TiPt4Se10 (P-3m1), Bi substituting for Pt (site 1 of 2), 1 in 12; BEEF-vdW (remark: doubtful: it includes the strain energy of another functional's geometry); substitution energy E_sub: 1.02 eV